We ran PET-MAD-S 1.6 (machine-learned potential) on ordered SnPbSe₀.₅Te₁.₅ in C2/m, #12 and found that its volume is 33 A^3/atom.
When Rb₂TiBrCl₅ in I4mm, #107 (+0.75% uniaxial strain along [110]) is calculated with HSE06, the calculated E_g (direct) is 3.201 eV, the E_strain is 0.025 meV/atom and the uniaxial stress (tension positive) is 0.068 GPa.
We ran PET-OMat-S (machine-learned potential) on intermetallic Ti₄CoCu₈Al₃ in P4/mmm, #123 (-0.8% biaxial strain in the (001) plane) and found that its E_strain is 0.277 meV/atom and its half-trace of the in-plane stress tensor (compression negative) is -0.394 GPa.
We ran SevenNet-0 (machine-learned potential) on intermetallic Pd₃AgCu₂Au₂ in R3m, #160 and found that its enthalpy of formation is 0.0 eV/atom.
We ran r²SCAN on V₂MoO₆ (vanadium molybdenum oxide) in P3̄1m, #162 (+3.6% biaxial strain in the (0001) plane, other dimensions held) and found that its average nearest-neighbor distance is 2.003 Å, its shortest Mo–neighbor distance in the first coordination shell is 2.011 Å and its longest Mo–X distance (X = first-shell neighbor) is 2.011 Å.
When intermetallic MoCo in R3̄m, #166 is calculated with N12 (remark: not the ground state), the volume is 13 A^3/atom.
When L10 FeNi is calculated with PBEsol (remark: without LO-TO splitting), the highest phonon wavenumber at q = 0 (without LO–TO splitting) is 300 cm-1.
When intermetallic AuCu₈ in I4/mmm, #139 is calculated with MS-B86bl, the calculated energy gap is 0.0 eV.